tetragonal Co$_4$PtNi$_4$ [I4/mmm] was studied in SevenNet-l3i5 (machine-learned potential), where its lowest zone-center optical phonon frequency (negative if imaginary) equals 132.9 cm⁻¹.

orthorhombic Ba$_3$SrPb$_2$O$_8$ [Amm2] was studied in MACE-MPA-0 (machine-learned potential), where its lowest zone-center optical phonon frequency (negative if imaginary) equals -107.8 cm⁻¹.

Within PET-OMAD-S (machine-learned potential), tetragonal ZnSnBi$_2$ [I$\bar{4}$2d] is found to have a lowest zone-center optical phonon frequency (negative if imaginary) of 25.61 cm⁻¹.

Within MACE-MPA-0 (machine-learned potential), MnNi6 [R-3m] is found to have a lowest zone-center optical phonon frequency (negative if imaginary) of 62.68 cm⁻¹.

Within SevenNet-0 (machine-learned potential), orthorhombic CsAg$_2$Br$_3$ [Cmcm] is found to have a lowest zone-center optical phonon frequency (negative if imaginary) of 17.54 cm⁻¹.

Within PBEsol, Ga4Al4P5As3 [Pmm2] is found to have a lowest zone-center optical phonon frequency (negative if imaginary) of 67.73 cm⁻¹, a mean electronic dielectric constant ε$_∞$ of 10.24, an E$_{onset}$ (α = 10 μm⁻¹) of 2.494 eV, a reflectance R at λ = 589 nm of 34.63 %, an index of refraction n for 589 nm light of 3.855 and an optical extinction coefficient at a wavelength of 589 nm of 0.123.

rhombohedral ScInN$_2$ [R$\bar{3}$m] (in the unit cell of YScN$_2$) was studied in PET-MAD-S 1.6 (machine-learned potential), where its lowest zone-center optical phonon frequency (negative if imaginary) equals 119.3 cm⁻¹.

Within SOGGA11, NaICl2 [P63/mmc] is found to have a lowest zone-center optical phonon frequency (negative if imaginary) of 37.48 cm⁻¹.

Within PET-MAD-S 1.6 (machine-learned potential), tetragonal HfSiC$_2$ [P$\bar{4}$m2] is found to have a lowest zone-center optical phonon frequency (negative if imaginary) of 247.5 cm⁻¹.

NiAuPd3In [P-6m2] was studied in PET-OMat-S (machine-learned potential), where its lowest zone-center optical phonon frequency (negative if imaginary) equals -55.02 cm⁻¹.

Ti2Re2S7Te [Pm] was studied in rVV10, where its lowest zone-center optical phonon frequency (negative if imaginary) equals 21.73 cm⁻¹.

Within SevenNet-0 (machine-learned potential), monoclinic Ir$_7$Ni$_3$ [C2/m] is found to have a lowest zone-center optical phonon frequency (negative if imaginary) of 53.71 cm⁻¹.

monoclinic C$_4$H$_6$Te$_4$ [P2$_1$/c] was studied in rVV10, where its lowest zone-center optical phonon frequency (negative if imaginary) equals 16.25 cm⁻¹.

tetragonal Mg$_2$TiNbIr$_2$Zn$_2$ [P$\bar{4}$m2] was studied in PBEsol, where its lowest zone-center optical phonon frequency (negative if imaginary) equals 57.87 cm⁻¹.

tetragonal NICl$_6$ [P$\bar{4}$2$_1$m] was studied in SevenNet-l3i5+D3(BJ) (machine-learned potential), where its lowest zone-center optical phonon frequency (negative if imaginary) equals -66.98 cm⁻¹.

trigonal HfTi$_3$Bi$_2$P$_2$ [P3m1] was studied in LDA, where its lowest zone-center optical phonon frequency (negative if imaginary) equals 73.09 cm⁻¹.